GGA-PBEsol gives the band of the Si-H stretch of SiH bonded to three Si (one mode per cell) at the reacting site after the step BH3(g) + H* → BH2* + H2(g) (at a surface Ge atom next to Si) on H/Si(001)-(2×1) (computational cell 2.4 nm² in area) (remark: the product may have lower forms) a mean internuclear distance r of the bonds taking part in the stretch of 1.501 angstrom. rev-vdW-DF2 gives the band of the antisymmetric N-H stretch of NH2 bonded to Al and Hf (one mode per cell) at the reacting site after the step N-H* + HfCl4 → N-HfCl3* + HCl on AlN(10-10), with one NH2 on each top Al and one H on each top N (0.9 nm² cell) (remark: the product may have lower forms) a mean internuclear distance r of the bonds taking part in the stretch of 1.030 angstrom. r2SCAN+rVV10 predicts that the band of the Hf-N stretch of NH2 bonded to Hf and N (mixed with the skeletal bend at NH bonded to Hf and N; one mode per cell) at the reacting site after the step O-HfCl3* + N2H4 → O-HfCl2(NHNH2)* + HCl (earlier: HfCl4 binds at O-H and loses Cl as HCl) on alpha-cristobalite SiO₂ (101) surface carrying 4.9 × 10¹⁴ single silanols/cm² (computational cell 1.6 nm² in area) (remark: the product may have lower forms) has a mean internuclear distance r of the bonds taking part in the stretch of 2.276 angstrom and a Cartesian force constant of the bonded pair projected onto the bond axis of 6.0 eV/Å². rev-vdW-DF2 gives the band of the Hf-Cl stretch of Cl bonded to Hf and Ru (2 modes per cell) at the reacting site after the step HfCl4 → HfCl3* + Cl* on bare Ru(0001) (1.0 nm² cell) (remark: the product may have lower forms) a mean internuclear distance r of the bonds taking part in the stretch of 2.411 angstrom. rev-vdW-DF2 predicts that the band of the symmetric N-H stretch of hydrogen-bonded NH2 bonded to Si (one mode per cell) at the reacting site after the step N-H* + Hf(MeCp)2Me(OMe) → N-Hf(MeCp)2(OMe)* + CH4 on (0001) surface of β-Si₃N₄ bearing 6.0 NH₂ and 6.0 NH per square nanometer (computational cell 1.5 nm² in area) (remark: the product may have lower forms) has a mean internuclear distance r of the bonds taking part in the stretch of 1.020 angstrom. GGA-PBEsol predicts that the band of the antisymmetric C-H stretch of CH3 bonded to Si (6 modes per cell) at the reacting site after the step O-H* + SiMe3(NMe2) → O-SiMe3* + HNMe2 on OH/H-terminated Ge(100)-(2×1) (one of each per dimer, all OH on the same side of the dimer row) (computational cell 1.3 nm² in area) (remark: the product may have lower forms) has a mean internuclear distance r of the bonds taking part in the stretch of 1.104 angstrom. rev-vdW-DF2 gives the band of the Si-H stretch of SiH bonded to Ge and two Si (one mode per cell) at the reacting site after the step GeH4(g) → GeH3* + H* (at the two atoms of one dimer (bare Si and bare Si)) on clean Si0.75Ge0.25(001)-2×1 (computational cell 2.4 nm² in area) (remark: the product may have lower forms) a mean internuclear distance r of the bonds taking part in the stretch of 1.506 angstrom. GGA-PBEsol gives the band of the O-H stretch of OH bonded to two Al (the higher in wavenumber of 2 such; 3 modes per cell) at the reacting site before the step O-H* + SiCl4 → O-SiCl3* + HCl on (0001)-oriented α-Al₂O₃ with a hydroxylated surface (15.3 bridging OH sites/nm²) (computational cell 1.4 nm² in area) a mean internuclear distance r of the bonds taking part in the stretch of 0.968 angstrom. rev-vdW-DF2 gives the band of the O-H stretch of OH bonded to two Hf (one mode per cell) at the reacting site before the step O-H* + SiMe3(NMe2) → O-SiMe3* + HNMe2 on hydroxylated monoclinic HfO₂(001) slab carrying 7.6 bridging OH groups per square nanometer (computational cell 1.1 nm² in area) a mean internuclear distance r of the bonds taking part in the stretch of 0.971 angstrom. GGA-PBEsol predicts that the band of the N-H stretch of hydrogen-bonded NH3 bonded to Ga (mixed with the N-H stretch of hydrogen-bonded NH2 bonded to Ga; the highest in wavenumber of 3 such; 3 modes per cell) on GaN(0001) with a full mixed monolayer on the first-layer Ga atoms (75% NH₂, 25% NH₃) (computational cell 1.0 nm² in area) (remark: the slab has an unscreened polarization field) has a mean internuclear distance r of the bonds taking part in the stretch of 1.038 angstrom.